beta-Si3N4 in No. 176, O_i–Mg_Si complex, charge -1, spin 1/2, about Cs symmetry, nucleus: N with 2 Si at 1.64 to 1.65 Å and 1 Mg at 1.91 Å, 3.89 Å from the atom with the most spin; PBEsol on HSE06 geometries; a_iso(¹⁴N): 2.39 MHz; ¹⁴N dipolar HFCC A_dip (A∥ = A_iso + 2A_dip): 1.13 MHz; e²Qq/h (¹⁴N): 1.44 MHz; ∫(ρ↑ − ρ↓) dV over the atom's Voronoi cell: 0.021 electrons
aluminum nitride (AlN), Mg_Al–Ge_Al complex, charge +1, spin 1/2, about Cs symmetry, nucleus: N with 4 Al at 1.88 to 1.90 Å, 2.9 Å from the atom with the most spin; DD-PBE0 on HSE06 geometries; a_iso(¹⁴N): 2.37 MHz; ¹⁴N dipolar HFCC A_dip (A∥ = A_iso + 2A_dip): 3.39 MHz; e²Qq/h (¹⁴N): 0.40 MHz; ∫(ρ↑ − ρ↓) dV over the atom's Voronoi cell: 0.060 electrons
gallium nitride (GaN), P_N–Cd_Ga complex, charge 0, spin 1/2, about Cs symmetry, nucleus: N with 4 Ga at 1.94 to 1.96 Å, 3.17 Å from the atom with the most spin, mean of 2 alike; DFT-HSE06; a_iso(¹⁴N): 6.30 MHz; ¹⁴N dipolar HFCC A_dip (A∥ = A_iso + 2A_dip): 2.51 MHz; e²Qq/h (¹⁴N): 0.40 MHz; η_EFG: 0.67; ∫(ρ↑ − ρ↓) dV over the atom's Voronoi cell: 0.048 electrons; atomic s spin population ρ_s (PAW sphere): 0.003 electrons
h-BN, V_B, at the measured lattice, charge 0, spin 1/2, about C2v symmetry, nucleus: N with 2 B at 1.40 to 1.41 Å, with the most spin, mean of 2 alike; PBEsol on HSE06 geometries (remark: may be spin-contaminated); a_iso(¹⁴N): 55.2 MHz; ¹⁴N dipolar HFCC A_dip (A∥ = A_iso + 2A_dip): 32.2 MHz; e²Qq/h (¹⁴N): 4.27 MHz; ∫(ρ↑ − ρ↓) dV over the atom's Voronoi cell: 0.662 electrons